Simulation summary

When K1 Nb1 Te2 (space group P-6m2) is calculated with G₀W₀@r²SCAN, the fast impact-ionisation onset E_onset (electrons, G0W0) is 2.1 eV, the calculated G0W0 band gap used for the impact ionization rates is 0.88 eV, the fast impact ionisation onset E_onset for holes (G₀W₀) is 3.3 eV and the G0W0 quasiparticle lifetime of electrons 15 eV above the conduction band minimum is 0.43 fs.